Calculated properties

At the r2SCAN on r2SCAN+rVV10 geometries level, a surface Ru atom (bonded to 9 Ru, and to Cl of the adsorbate; 1.2 Å below the adsorbate-free surface's top heavy atom; one of 2 alike) beside the adsorbed product of the step TiCl4 → TiCl3* + Cl* on (2×2)-O/Ru(0001) (0.25 ML, hcp hollow) (adsorption density 0.99 nm⁻²) (remark: the product may have lower forms) shows a Ru Bader charge (ground state) of 0.12 e, a Bader charge on core-ionised Ru, counting the hole's positive charge of -0.18 e and a difference between the highest and lowest initial-state Ru 3d5/2 shifts of like atoms of 0.06 eV.
According to r2SCAN on r2SCAN+rVV10 geometries, a surface Ru atom (bonded to 6 Al and 4 Ru, and to Zr of the adsorbate; 0.2 Å below the adsorbate-free surface's top heavy atom) beside intact adsorbed ZrCl4 on clean RuAl(110) surface (adsorption density 1.00 nm⁻²) has a Ru Bader charge (ground state) of -2.06 e and a Bader charge on core-ionised Ru, counting the hole's positive charge of -1.97 e.